Calculated properties

According to HSE06, a Cl dopant on a S site (ClS) in Sc4ZnS2 (No. 11) (on 1 of 8 sublattice sites) has an electronic DOS in a window of about ±0.4 eV centered on the Fermi energy of 0.500 states/eV per atom.
At the LDA level, neutral Pd on the Ta site (Pd_Ta) in Ta2VPd9 (No. 123) (24-atom supercell) (remark: not the ground state) shows an electronic DOS in a window of about ±0.4 eV centered on the Fermi energy of 0.659 states/eV per atom, a spin polarization ratio near the Fermi energy of 47.32 %, a total spin magnetic moment of the cell of 2.582 μB and a maximum spin magnetic moment on a single atom of 1.636 μB.